{"compound": "cubic sodium lithium sulfide NaLi₃S₂", "space_group": "Fd3̄m", "system": "neutral F interstitial, 24-atom supercell", "method": "r²SCAN", "largest host-atom relaxation distance [Å]": 0.398}
{"compound": "tetragonal CuInSe₂ (copper indium diselenide)", "space_group": "P4̄m2", "system": "neutral Se self-interstitial, 32-atom supercell", "method": "PBEsol", "largest host-atom relaxation distance [Å]": 1.298}
{"compound": "orthorhombic SnSi₅Ge₆", "space_group": "Pmm2", "system": "neutral Si self-interstitial, 24-atom supercell", "method": "PBEsol", "largest host-atom relaxation distance [Å]": 0.222}
{"compound": "monoclinic hafnium tin selenide HfSn₂Se₆", "space_group": "C2/m", "system": "neutral Se self-interstitial, 27-atom supercell", "method": "PBE+D3(BJ)", "largest host-atom relaxation distance [Å]": 1.442}
{"compound": "Pd", "space_group": "Fm-3m", "system": "neutral O interstitial, 27-atom cell", "method": "PBEsol", "largest host-atom relaxation distance [Å]": 0.116}
{"compound": "tetragonal In-Al compound InAl₄", "space_group": "I4/mmm", "system": "neutral B interstitial, 25-atom supercell", "method": "PBE", "largest host-atom relaxation distance [Å]": 0.248}
{"compound": "monoclinic SiGe", "space_group": "C2/m", "system": "neutral H interstitial, 36-atom supercell", "method": "PBE", "largest host-atom relaxation distance [Å]": 0.444}
{"compound": "orthorhombic Al₆As₄SbP", "space_group": "C222", "system": "neutral Sb self-interstitial, 24-atom supercell", "method": "r²SCAN", "largest host-atom relaxation distance [Å]": 1.479}
{"compound": "orthorhombic platinum gallium aluminum phosphide Pt₁₀GaAlP₂", "space_group": "Pmmm", "system": "neutral vacant Pt site (site 2 of 4), 28-atom supercell", "method": "PBEsol", "largest host-atom relaxation distance [Å]": 0.088}
{"compound": "orthorhombic WS₃ (tungsten trisulfide)", "space_group": "Imma", "system": "neutral Li interstitial, 32-atom supercell", "method": "PBEsol", "largest host-atom relaxation distance [Å]": 0.121}
{"compound": "orthorhombic indium gallium aluminum phosphide InGaAl₄P₆", "space_group": "C222", "system": "neutral Li interstitial, 24-atom supercell", "method": "PBEsol", "largest host-atom relaxation distance [Å]": 0.094}
{"compound": "Mo3ReS6Se2", "space_group": "Cm", "system": "neutral Mo interstitial, 24-atom cell", "method": "r²SCAN+D3(BJ)", "remark": "doubtful: the cells may differ in a second way, such as a distortion that only some of them made, so their differences needn't come from the stated change", "largest host-atom relaxation distance [Å]": 2.976}
{"compound": "rhombohedral CdHgSSe", "space_group": "R3m", "system": "neutral F interstitial, 28-atom supercell", "method": "r²SCAN", "largest host-atom relaxation distance [Å]": 0.249}
{"compound": "monoclinic HfTiS₂Se₂", "space_group": "P2/m", "system": "neutral Ti self-interstitial, 24-atom supercell", "method": "PBE+D3(BJ)", "largest host-atom relaxation distance [Å]": 0.188}
{"compound": "rhombohedral indium aluminum oxide InAl₃O₆", "space_group": "R3̄", "system": "neutral Al self-interstitial, 30-atom supercell", "method": "PBEsol", "largest host-atom relaxation distance [Å]": 1.403}
{"compound": "orthorhombic cobalt nickel ruthenium silicide Co₂NiRuSi₈", "space_group": "Fmmm", "system": "neutral Ru self-interstitial, 24-atom supercell", "method": "PBEsol", "largest host-atom relaxation distance [Å]": 0.138}